Formula & System & Functional & Remark & Segregation energy relative to a substitutional site in bulk Rh (negative = favorable segregation) [eV] \\
\hline
Mg solute at the Σ5(310)[001] STGB in fcc Rh & Rh substitutional site, 1.8 Å off the boundary plane, 1 solute/0.91 nm² & r²SCAN & this method missed its lab check & 0.03 \\
Ag segregant at the coincidence interface between Rh(111) and β-Si$_3$N$_4$(0001) & on the most open Rh position, 1 solute per 1.56 nm², 25:3 surface-cell ratio, 30° in-plane rotation, Si$_3$N$_4$ under 2% and 2% strain & r²SCAN & not checked against measurements; an idealized interface, with no sites tried inside the Si3N4 & -1.00 \\